Within r2SCAN + Boltzmann transport, L10 PtZn (remark: this method missed its lab check) is found to have an electron mean free path in the a direction at 295 K, as the ρλ product over the electron-phonon resistivity of 35.8 nm, a c-axis electron mean free path at 295 K, ρλ/ρ_ph of 32.8 nm, an a-axis electron mean free path at 295 K (current-weighted average) of 38.0 nm and a current-weighted average electronic mean free path in the c direction at 295 K of 35.7 nm. Within RPBE on rescaled PBEsol geometries, 15-atom triangular ruthenium adislands on the (0001) face of Ru [#194] (non-reconstructed, each a single atomic layer continuing the substrate stacking, 6×6 surface unit cell, one A-step terminated (square microfacets), one B-step terminated (triangular microfacets)) (remark: not checked against measurements; includes the corners and the periodic images) is found to have an energy of the A-step island relative to the B-step island of 1588 meV and a [E(A-step island) − E(B-step island)]/(perimeter in atomic spacings) of 96.6 meV. Within transition-state theory on r2SCAN+rVV10, the reaction O-H* + MoOF4 → O-MoOF3* + HF at a full inhibitor layer of aniline (bound by aniline + OH* → C6H6N* + H2O; 4.5 per nm²) on amorphous Al2O3 with 7.2 OH per nm² (1.11 nm² cell, gas at 10 Pa) (remark: not checked against measurements; from a constrained structure, not a true saddle; one patch of a glass that a learned potential made; the slab has a lower form; the true top may be higher; with estimated vibrations) is found to have a log10(A / s⁻¹) for the reaction from the adsorbed state at 400 °C of 11.1 and a log k (base 10, k in s⁻¹) for the surface reaction from the adsorbed state at 400 °C of -1.0. MoO2Cl2 adsorbed on a full inhibitor layer of diethyl sulfide (bound by Et2S → C2H5S* + C2H5*; 2.6 per nm²), less one molecule per cell, on clean Mo(110) surface (1.54 nm² supercell) was studied in optB88-vdW//r2SCAN+rVV10 (remark: not checked against measurements; the reference layer relaxed to a lower form), where its adsorption energy of the intact molecule, negative when bound equals -4.13 eV. Within r2SCAN-D4//ωB97X-D3(BJ), gaseous Zr(OEt)2 (name: diethoxozirconium) (remark: not checked against measurements; a ground state's spin is unsure) is found to have a vertical ionization energy of 5.72 eV, an adiabatic ionization energy of 5.53 eV, a vertical electron affinity of 0.28 eV and an adiabatic EA of 0.54 eV. Within LAK on r2SCAN geometries, a Ga atom (bonded to 4 O; 3.51 Å from the defect) at an O vacancy (charge +2; the missing O was bonded to 2 In and 1 Zn; nearest metals In at 1.9 Å, In at 2.3 Å, Zn at 2.4 Å, Ga at 3.4 Å and Ga at 3.5 Å) in amorphous-phase InGaZnO₄ (remark: such values missed their lab check; a learned potential made the glass; includes a lasting rearrangement of the glass; the sign means little, as η is near 1) is found to have a NQCC C_Q for Ga-71 of -13.2 MHz. a Wulff-shaped particle of tetragonal (P42/nmc) ZrO2 (with water at a chemical potential of -1.5 eV from a free molecule's energy at 0 K, from bulk and surface energies alone) was studied in r2SCAN+rVV10 (remark: this method missed its lab check; rough under about 2 nm), where its equivalent sphere diameter below which it is more stable than the monoclinic (P21/c) phase (at that phase's density) equals 0.67 nm. AsGa [#216] (under (111)[112̄] shear, all other stress components relaxed) was studied in RPBE, where its true shear stress at a shear strain of 42% equals 5.05 GPa. Within ωB97M-V//r2SCAN+rVV10, the reaction O-H* + Hf(NMe2)4 → O-Hf(NMe2)3* + HNMe2 (Hf(NMe2)4 = tetrakis(dimethylamido)hafnium) at a full inhibitor layer of methanesulfonic acid (bound by MeSO3H + OH* → CH3SO3* + H2O; 4.2 per nm²) on amorphous HfO₂ surface with an OH density of 6.7 nm⁻² (1.19 nm² supercell) (remark: not checked against measurements; a surface atom is drawn up, over an unknown barrier; from a constrained structure, not a true saddle; one patch of a glass that a learned potential made; the top may be a constrained point on the way into the layer) is found to have a transition-state energy referenced to the reactants at infinite separation of 0.35 eV and an inhibitor-induced shift in transition-state energy (inhibited minus uninhibited surface, each at its best site) of 2.48 eV. [PdCl(H₂O)₃]⁺ + Cl⁻ ⇌ [PdCl₂(H₂O)₂] + H₂O in water was studied in PBE0-D3(BJ)/SMD//B3LYP-D4 with 12 explicit outer waters (remark: the same calculation in ωB97M-V/SMD missed its lab check; the method's mean absolute error on like measurements is 2.2 log units), where its common logarithm of the equilibrium binding constant at 25 °C equals 4.2. The etch step (*Si)SiCl3 + HCl(g) → *SiH + SiCl4(g) (HCl breaking the last Si-Si back bond; once the site has reacted with 2 HCl) on Si(100) 2×1 with both atoms of every dimer bearing one H (1.18 nm² surface cell) was studied in r2SCAN+rVV10 (remark: not checked against measurements; other bonds change too), where its energy change of reaction, separated reactants to products after desorption equals -0.98 eV and its energy of the adsorbed product state with respect to the separated reactants equals 0.38 eV. The reaction [C4H9S]* + Hf(NMe2)4 → NMe2* + [C4H9S]Hf(NMe2)3* (Hf(NMe2)4 = tetrakis(dimethylamido)hafnium) at a full inhibitor layer of diethyl sulfide (bound by Et2S → C4H9S* + ½ H2; 2.7 per nm²), less one molecule per cell, on clean Cu(111) surface (1.48 nm² supercell) was studied in r2SCAN+rVV10 (remark: not checked against measurements), where its transition-state energy referenced to the reactants at infinite separation equals 0.56 eV, its activation barrier relative to the adsorbed state equals 1.60 eV and its reaction energy from the separated reactants to the adsorbed products equals 0.21 eV. The reaction O-H* + HfCl4 → O-HfCl3* + HCl at a full inhibitor layer of acetic acid (bound by AcOH + OH* → C2H3O2* + H2O; 0.7 per nm²) on methylated amorphous SiO₂ as a model for SiOCH, with 2.8 Si–CH₃ nm⁻² and 1.4 OH nm⁻² (1.45 nm² surface unit cell, gas-phase pressure of 10 Pa) was studied in transition-state theory on rev-vdW-DF2//r2SCAN+rVV10 (remark: not checked against measurements; one patch of a glass that a learned potential made; the slab may have a lower form; with estimated vibrations), where its common logarithm of the net per-site reaction rate in s⁻¹ at 150 °C, competition from other reactions ignored equals -4.0, its common logarithm of the net per-site reaction rate in s⁻¹ at 250 °C, competition from other reactions ignored equals -3.3 and its common logarithm of the net per-site reaction rate in s⁻¹ at 350 °C, competition from other reactions ignored equals -2.8. an O vacancy in amorphous In-Ga-Zn oxide (In:Ga:Zn = 5:1:3) (168-atom sample no. 3, Fermi level at the conduction band minimum, against ½O2) was studied in HISS (remark: a learned potential made the glass; not checked against measurements), where its E_f at the most stable site (q = +2) equals 2.41 eV and its E_f at the most stable site (q = 0) equals 3.01 eV. Within rev-vdW-DF2, W on S's site in free-standing monolayer WSSe (Janus 2H) (remark: such values missed their lab check) is found to have a (+/2+) defect level above the top of the valence band of -0.51 eV, a (+/2+) defect level below the bottom of the conduction band of 2.26 eV, a position of the +2/+1 defect transition level relative to E_vac of -6.15 eV, a (0/+) defect level above the top of the valence band of 0.54 eV, a (0/+) defect level below the bottom of the conduction band of 1.20 eV and a position of the +1/0 defect transition level relative to E_vac of -5.10 eV. Within rev-vdW-DF2, NH₃* → NH₂* + H* on Rh(111) precovered with 7.9 NH/nm² (surface cell area 1.01 nm²) (remark: this method missed its lab check on clean surfaces' barriers; the layer rearranges into a higher form than its reference, and a lower one may exist) is found to have an activation energy from the adsorbed reactant of 1.23 eV, a reverse activation energy relative to the separately adsorbed products of 0.45 eV and an apparent activation barrier, referenced to the gas-phase reactant of 0.91 eV. the gas-phase dissociation FeI2(CO)2 → FeI2(CO) + CO was studied in r2SCAN-D4//ωB97X-D3(BJ) (remark: not checked against measurements; a ground state's spin is unsure), where its bond dissociation energy D_0 equals 0.90 eV. Within optB88-vdW//rev-vdW-DF2, the reaction AlCl4* → AlCl3* + Cl* on Al/Rh-terminated RhAl(110) (remark: this method puts whole depositions too far uphill) is found to have a reaction energy relative to isolated adsorbed species, without coadsorbate interactions of -0.33 eV. Within r2SCAN-D4//ωB97X-D3(BJ), the gas-phase dissociative ionization e⁻ + Si(NEt2) → Si⁺ + NEt2 + 2 e⁻ (remark: not checked against measurements) is found to have a thermodynamic threshold energy at 0 K of 12.03 eV. Within r2SCAN+rVV10//rev-vdW-DF2, CH3CHNHCH3 adsorbed on Ir(111) (remark: the same calculation in rev-vdW-DF2 missed its lab check) is found to have a formation energy w.r.t. CH₄(g) + NH₃(g) + H₂(g) of 1.08 eV. Within rev-vdW-DF2 with HSE06 band edges, Co at an interstitial site in rhombohedral MoS₂ (chemical potentials referenced to the elemental phases) (remark: a lower state may be missing; not checked against measurements) is found to have an E_form (E_F at midgap) of 1.03 eV and a favored charge state for the Fermi level at the gap center of -1 e. Within PBEsol (partly with r2SCAN force constants) + T-matrix and Boltzmann transport, a Pt-for-In substitution in c-In₂O₃ (S₆ site of the In sublattice, net charge +1, 1x10^20 defects per cm^3, ignoring scattering by free electrons and holes) (remark: the same calculation in r2SCAN missed its lab check on dopants that give free carriers; the defect's scattering is probably a little low) is found to have a lattice thermal conductivity κ_L at 300 K including only the force-constant perturbation of the defect of 12.1 W m-1 K-1. the gas-phase dissociation InMe(OH)2 → In(OH)2 + CH3 was studied in CCSD(T)//ωB97X-D3(BJ) (remark: not checked against measurements), where its bond dissociation energy D_0 equals 2.69 eV. A surface O atom (bonded to 2 Zn, and to Ga of the adsorbate; 0.2 Å above the adsorbate-free surface's top heavy atom) beside the adsorbed product of the step O-GaEt2* + H2O → O-GaEt(OH)* + C2H6 (earlier: GaEt3 binds at O-H and loses Et as C2H6) on (0001) face of wurtzite-structure ZnO after hydroxylation, carrying 5.6 OH bridges per nm² (surface coverage 0.92 nm⁻²) was studied in r2SCAN ΔSCF on r2SCAN+rVV10 geometries (remark: its lab check passed, but had no case like this; the slab has an unscreened polarization field; the product may have lower forms), where its final-state term of ΔE_B(O 1s) relative to the substrate peak equals 0.19 eV.